First-principles data

crystal, space group, case, method, density of states N(E) averaged over approximately E_F ± 0.2 eV [states/eV per atom]
NiRuPt₂Si₄, Pm, at a pressure of 12 GPa, DFT-LDA, 0.305
InSbSe₃, R3m, -, r2SCAN meta-GGA, 0.376